DFT results

[r2SCAN] GeLa2Ru2Si (space group P4mm): unit cell dimension a = 4.291 angstrom, lattice constant c = 7.134 angstrom, crystallographic density Dx = 7.341 g/cm³, average nearest-neighbor distance ⟨dNN⟩ = 2.662 angstrom, shortest Ge nearest-neighbour distance = 2.512 angstrom, longest center-to-vertex distance in the Ge coordination polyhedron = 2.512 angstrom